Task: estimate the DFT-LDA result for Ga<sub>2</sub>Al<sub>6</sub>P<sub>6</sub>BiSb [Cm] (remark: doubtful: it includes the strain energy of another functional's geometry).
Answer: mixing energy relative to GaAl<sub>3</sub>P<sub>3</sub>Sb and GaAl<sub>3</sub>P<sub>3</sub>Bi in the P3m1 structure 0.932 meV per atom